First-principles data

formula & symmetry & case & method & remark & result \\
\hline
4H-SiC & - & N at the C position (site 2 of 2), 6.25% N doping & HSE03 & doubtful & net magnetic moment of the simulation cell (spin only) 0.500 Bohr magnetons; maximum local spin moment 0.007 Bohr magnetons \\
O2 Si1 & P2$_1$3 & neutral Si vacancy (site 1 of 2), 24-atom supercell & DFT (r2SCAN) & - & net magnetic moment of the simulation cell (spin only) 4 Bohr magnetons \\